{"compound": "adsorbate-free hexagonal La₂O₃(0001)", "system": "etch step HF(g) → F (on 1 La) + H (on 1 O) (HF splitting its H-F bond, starting over La and O), simulation box with 1.20 nm² in-plane area", "method": "HSE06-D3(BJ)//r2SCAN+rVV10", "remark": "not checked against measurements", "reaction energy ΔEr (product relative to isolated reactants) [eV]": -1.47}
{"compound": "C₂H₅* → CH₃CH* + H* step on a θ-CuAl₂(101) slab with mixed Al/Cu termination", "method": "r2SCAN+rVV10//rev-vdW-DF2", "remark": "not checked against measurements", "ΔE of reaction with adsorbates at infinite separation [eV]": 0.49}